{"formula": "NiCo₂Ti₂Si₄", "sg": "P3m1, No. 156", "xc": "SevenNet-l3i5 (machine-learned potential)", "remark": "without LO-TO splitting", "highest Γ-point phonon frequency [cm⁻¹]": 399}
{"formula": "PdPtSi₂", "sg": "Pmn2₁, No. 31", "xc": "PET-OMAD-S (machine-learned potential)", "remark": "without LO-TO splitting", "highest Γ-point phonon frequency [cm⁻¹]": 396}
{"formula": "AlInMgO₄", "sg": "R3m, No. 160", "xc": "DFT (PBEsol)", "remark": "without LO-TO splitting", "highest Γ-point phonon frequency [cm⁻¹]": 704}
{"formula": "Al₅PAs₄", "sg": "R3m, No. 160", "xc": "DFT (PBE)", "remark": "without LO-TO splitting", "highest Γ-point phonon frequency [cm⁻¹]": 427}
{"formula": "AlGaCoRu", "sg": "P4mm, No. 99", "xc": "SevenNet-0 (machine-learned potential)", "remark": "without LO-TO splitting", "highest Γ-point phonon frequency [cm⁻¹]": 297}
{"formula": "ZrRuNiSi2", "sg": "I-4m2", "xc": "SevenNet-0 (machine-learned potential)", "remark": "without LO-TO splitting", "highest Γ-point phonon frequency [cm⁻¹]": 475}
{"formula": "CuCo₂", "sg": "P2/m, No. 10", "xc": "PET-OMat-S (machine-learned potential)", "remark": "without LO-TO splitting", "highest Γ-point phonon frequency [cm⁻¹]": 272}
{"formula": "Bi₂La", "sg": "Cmce, No. 64", "xc": "PET-MAD-S 1.6 (machine-learned potential)", "remark": "without LO-TO splitting", "highest Γ-point phonon frequency [cm⁻¹]": 111}
{"formula": "CdPdO2", "sg": "Pmna", "xc": "DFT (PBE)", "remark": "without LO-TO splitting", "highest Γ-point phonon frequency [cm⁻¹]": 555}
{"formula": "Ta₃Hf₂", "sg": "C2/m, No. 12", "xc": "PET-OMAD-S (machine-learned potential)", "remark": "without LO-TO splitting", "highest Γ-point phonon frequency [cm⁻¹]": 136}
{"formula": "Sb₂BiBrI₂", "sg": "P2₁, No. 4", "xc": "DFT (PBE)", "remark": "without LO-TO splitting", "highest Γ-point phonon frequency [cm⁻¹]": 149}
{"formula": "InHg₂", "sg": "I4/mmm, No. 139", "xc": "PET-OMat-S (machine-learned potential)", "remark": "without LO-TO splitting", "highest Γ-point phonon frequency [cm⁻¹]": 61}